Crystal	Symmetry	Functional	Result
triclinic Mn2TiRuO6	P-1, no. 2	r2SCAN+U	mass density 5.41 g/cm^3; DOS(EF) 0.071 per eV per atom
trigonal TlB2F7	P31, no. 144	r2SCAN	high-frequency dielectric constant ε∞ (r2SCAN) 2.07
orthorhombic CsAgZnS2	Cmme, no. 67	r2SCAN+rVV10	magnetization M 0.00 μB/atom
K3Cu8S8	C2/m	r2SCAN+rVV10	heat of formation -0.58 eV per atom